Ru(CH2CHCHCH2)/Ru(10-15) adsorption system
functional: rev-vdW-DF2
minimum Ru(ads)-Ru(surf) bond distance: 2.46 Å
shortest interfacial C–Ru bond, adsorbate C to surface Ru: 2.12 Å
longest C–C bond in the adsorbed species: 1.46 Å
r(Ru–C) within the adsorbate: 2.52 Å